| crystal | symmetry | system | theory | remark | ΔEf [eV] |
|---|---|---|---|---|---|
| ZnInGaSe3Te | P1 | neutral Se interstitial, 35-atom cell, from the pure elements | PET-OMat-S (machine-learned potential) | - | 1.19 |
| Ti6CoS2 | P31m | neutral Co on the Ti site (CoTi) (11-fold site), relative to the pure elements, supercell of 27 atoms | PBEsol | - | 1.48 |
| Pd6Ga8Al | R-3 | neutral missing Ga atom (VGa) (6-fold site), relative to the pure elements, supercell of 30 atoms | HSE06 | doubtful: it includes the strain energy of another functional's geometry | 1.42 |
| AgBiOSe | P4/nmm | neutral missing Se atom (VSe), relative to the pure elements, supercell of 32 atoms | PET-OMat-S (machine-learned potential) | - | 1.51 |
| Cs2HfBrI5 | I4mm | neutral Hf interstitial (Hf(i)), relative to the pure elements, supercell of 36 atoms | PET-OMat-S (machine-learned potential) | - | 3.30 |
| americium(III) chloride (AmCl3) | P63/m | neutral missing Am atom (VAm), Cl-rich environment, 24 atoms per supercell | r2SCAN | doubtful: it includes the strain energy of another functional's geometry | 0.58 |
| Co4PdSe8 | I-4m2 | neutral missing Se atom (VSe) (4-fold site), relative to the pure elements, supercell of 26 atoms | r2SCAN | - | 2.17 |
| Ag6InSn | P-6m2 | neutral Sn interstitial (Sn(i)), relative to the pure elements, supercell of 24 atoms | r2SCAN+D3(BJ)-ATM+SOC | doubtful | 3.08 |
| Sc2Rh6B | Fm-3m | neutral Sc on the Rh site (ScRh), relative to the pure elements, supercell of 36 atoms | r2SCAN+SOC | doubtful: it includes the strain energy of another functional's geometry | -0.10 |
| ZrTaSn2S8 | P2/m | neutral Zr on the Sn site (ZrSn) (site 1 of 2), relative to the pure elements, supercell of 24 atoms | r2SCAN | doubtful: it includes the strain energy of another functional's geometry | -3.26 |
| Ni6SiS2 | I4mm | neutral B interstitial (B(i)), relative to the pure elements, supercell of 36 atoms | PBEsol | - | 0.38 |
| CaCu2Al2 | P4/nmm | neutral Al vacancy (5-fold site), 30-atom cell, from the pure elements | r2SCAN | - | 1.29 |